Calculated properties

Formula; System; Method; Remark; E_des(etch product) [eV]
fluorinated monoclinic ZrO2(-111), with 18.0 F per nm²; "reaction Zr(THF)* + 4 F* → Zr vacancy + ZrF4(THF)(g) at a top Zr atom (originally bonded to 6 F; already out on the surface, 6.4 Å from its lattice site), in a rebuilt form of the surface, 1.33 nm² cell"; r²SCAN+rVV10; "not checked against measurements; includes a rearrangement of the surface; the surface has many rebuilt forms, and lower ones may exist; the surface is metastable, as it has a lower form"; 3.08
fluorinated α-Al2O3 (0001) surface with an F coverage of 15.3 nm⁻²; reaction Al(PEt3)2* + 3 F* → Al vacancy + AlF3(PEt3)2(g) at a top Al atom (originally bonded to 3 O and 3 F), in-plane supercell area: 1.37 nm2; RPBE//r²SCAN+rVV10; "not checked against measurements; a state may be metastable"; -0.60
α-AlF3(01-12) at the hexacoordinated surface site; reaction Al(HCOO)3* → Al vacancy + Al(HCOO)3(g) at a top Al atom (originally bonded to 6 F), in-plane supercell area: 1.92 nm2; ωB97M-V//r²SCAN+rVV10; "not checked against measurements; a state may be metastable"; 6.56